DFT results

The magnesium–scandium complex (Mg_Si–Sc_Si) in 4H-SiC (P63mc) (4H polytype, charge +1, spin 2, on the hexagonal site of Si and the quasi-cubic site of Si, about Cs symmetry, nucleus: C with 2 Si at 1.82 Å, 1 Mg at 2.09 Å and 1 Sc at 2.16 Å, 3.3 Å from the atom with the most spin) was studied in r2SCAN on HSE06 geometries (remark: the ground state is unsure; in a test radical the isotropic part was over 25% off the all-electron value), where its ¹³C Fermi contact term a equals 18.2 MHz and its ¹³C anisotropic hyperfine parameter b (A∥ = a + 2b) equals 12.1 MHz.